First-principles data

compound  symmetry  theory  calculated largest energy gap near the Fermi level [eV]  calculated E_LUMO − E_HOMO [eV]
Al7P6As  Imm2  hybrid DFT (HSE06)  2.099  2.099
Sb2Se2Te  R-3m  HLE17  0.709  0.709